Calculated properties

Mo2SSe3 [Pmm2] by r²SCAN+D3(BJ) -> relative energy vs. P21/m ordering 0.650 meV per atom